Cl3MnRb (P4/mbm, No. 127), spins parallel / PBEsol+U / largest spin moment on one atom: 4.609 μB; vs lab value: Cl3MnRb (phase not stated): ordered moment = 3.9 μB (for Mn, 4.2 K, from (100)+(003)+(101) magnetic lines, neutron diffraction)
Cl4MnRb2 (I4/mmm, No. 139) / DFT (LDA) / largest spin moment on one atom: 4.237 μB / magnetocrystalline anisotropy (positive for an easy axis): -0.004 meV/atom / magnetocrystalline anisotropy per volume (positive for an easy axis): -0.024 MJ/m³ / orbital moment of the most magnetic element: 0.006 μB; vs lab value: ordered moment = 4.4 μB (tetragonal, for Mn, 4.2 K)
F6FeGe2 (P-1, No. 2), -3% biaxial strain in the (001) plane / optPBE-vdW / largest spin moment on one atom: 3.646 μB
Ac2NaRuSe6 (Fm-3m, No. 225) / PBEsol+SOC (remark: not the ground state) / largest spin moment on one atom: 0.819 μB / largest orbital moment on one atom, in size: 0.003 μB